Computed values

Compound  Space group  Case  Method  Remark  Result
LiSr2CuO4  P4/mmm  -  SevenNet-l3i5 (machine-learned potential)  -  heat of formation -1.95 eV/atom
BaRh2B2  I4/mmm  -  MS-PBEl  -  N(E) within ~0.2 eV of E_F 0.236 states/eV per atom
LuMgSn2  P4/nmm  -  PET-OMAD-S (machine-learned potential)  -  heat of formation -0.47 eV/atom
ordered Cd0.5Hg0.5Se0.5Te0.5  Pmm2  +3% biaxial strain in the (010) plane  Stillinger-Weber (force field)  -  E_strained − E_unstrained 13.40 meV/atom; mean in-plane stress (negative in compression) 2.245 GPa
BaSr2MgTe4  P2/m  P2/m order with 46% unlike pairs  HSE06  -  calculated electronic band gap 2.06 eV
Pb5HgSe6  C2/m  +1.5% biaxial strain in the (001) plane, other dimensions held  PBEsol  -  E_strained − E_unstrained 4.311 meV/atom; mean in-plane stress (negative in compression) 1.658 GPa
Ti4CoO8  C2/m  -  HSE06  doubtful: it includes the strain energy of another functional's geometry  heat of formation -2.79 eV/atom
ZrGa2-type TiAl2  -  -  PBEsol  -  N(E) within ~0.2 eV of E_F 0.439 states/eV per atom
Si3Ge2Sn  I-4m2  -  r2SCAN  -  hole effective mass m_h* harmonically averaged over directions 0.140 mₑ; modulus of rigidity (Hill average) 53.11 GPa; E_Hill 129.6 GPa; single-crystal elastic constant C11 156.8 GPa; single-crystal elastic constant C12 24.74 GPa
MgLaPd4In2  R-3m  -  r2SCAN  -  atomic volume 19.6 A^3/atom
Zr3NbAl2C2  P3m1  on the lattice of Zr3NbIn2C2  PBEsol  -  N(E) within ~0.2 eV of E_F 0.384 states/eV per atom; modulus of rigidity (Hill average) 85.76 GPa; E_Hill 203.0 GPa; single-crystal elastic constant C11 229.2 GPa; single-crystal elastic constant C12 40.69 GPa; single-crystal elastic constant C13 58.74 GPa
Y3HfN4  Cmmm  -  PET-OMAD-S (machine-learned potential)  without LO-TO splitting  maximum zone-center phonon frequency (no LO-TO splitting) 602 cm⁻¹
CoPt7  Fm-3m  -  r²SCAN+rVV10  -  heat of formation -0.08 eV/atom
BaAgPSe4  I-4  on the lattice of BaAgPS4  BLYP  -  calculated direct band gap 1.449 eV
TiFeCoSi  P4222  -  SevenNet-0 (machine-learned potential)  -  atomic volume 11.6 A^3/atom
NO  P21/c  -  rev-vdW-DF2  -  atomic volume 13.4 A^3/atom
Fe8Ag  I4/mmm  -  PBEsol  -  N(E) within ~0.2 eV of E_F 1.014 states/eV per atom; spin polarization near the Fermi level -16.45 %; largest local magnetic moment (spin contribution) 2.433 μB
HfMnIrGe  F-43m  -  MACE-MPA-0+D3(BJ) (machine-learned potential)  -  lowest q = 0 optical phonon frequency ν_opt (minus sign if imaginary) 147.1 cm⁻¹
ordered AgZnAl0.5Ga0.5S3  P1  -  PBEsol  -  calculated direct band gap 1.009 eV
TiNi4S4  I-42m  -  HSE12  -  atomic volume 15.4 A^3/atom
MnRhCl6  C2  spins parallel  HSE06  -  calculated electronic band gap 1.38 eV
C15 PuNi2  Fd-3m  -  HSE06  doubtful  N(E) within ~0.2 eV of E_F 0.660 states/eV per atom; spin polarization near the Fermi level 80.31 %; largest local magnetic moment (spin contribution) 5.145 μB
C3H9ISn  P21/m  at 3 GPa  rVV10  -  atomic volume 10.8 A^3/atom
PuPd2Si2  I4/mmm  +0.8% biaxial strain in the (110) plane  LDA+SOC  -  calculated electronic band gap 0.00 eV